When O at the coincidence interface of Cu(111) with Ru(0001) (one solute atom per 0.72 nm², matched at 13:12 surface cells, rotated by 16.1°, Ru strained by -2.7% and -2.7%) is calculated with r²SCAN (remark: not checked against measurements; an idealized interface, with no sites tried inside the Ru; the conductor would break within itself first), the free-surface segregation energy from an interstitial site in bulk Cu (negative if bound) (solute on the Ru fracture surface) is -3.00 eV.
When an O atom (neighbours Ga at 1.82 Å (which has 4 O), Zn at 1.94 Å (3 O), Zn at 1.95 Å (5 O); 2.73 Å from the defect) at interstitial H (charge -1; as H on metal; nearest metals Zn at 1.6 Å, Ga at 1.8 Å, In at 3.0 Å, In at 3.2 Å and Zn at 3.3 Å) in amorphous In-Ga-Zn oxide (In:Ga:Zn = 2:1:1) is calculated with LAK ΔSCF on r²SCAN geometries (remark: not checked against measurements; a learned potential made the glass; usually not the lowest form at this charge; without the cell's charged background, about 0.2 eV higher per unit of positive charge), the O 1s chemical shift in binding energy, referenced to the average of all O sites in the defect-free film is -0.57 eV.
We ran rev-vdW-DF2 on the decomposition of CH$_{3}$OH* into CH$_{3}$O* and H* over Ni/Si-terminated NiSi(010) (lattice constants ordered b < a < c) and found that its r(O···H) of the scissile bond in the transition structure is 1.26 Å, its abs(ν$_{imag}$) at the TS, rigid slab is 1163 cm^-1, its q$_{ads}$(TS), net Bader charge is -0.50 e and its zero-point energy contribution to the forward activation barrier is -0.16 eV.
We ran CCSD(T)//ωB97X-D3(BJ) on gaseous WHF3 (name: trifluorohydridotungsten) (remark: not checked against measurements) and found that its vertical IP is 9.04 eV, its adiabatic IE is 8.66 eV and its E(neutral) − E(anion) with both at the neutral equilibrium geometry is 0.20 eV.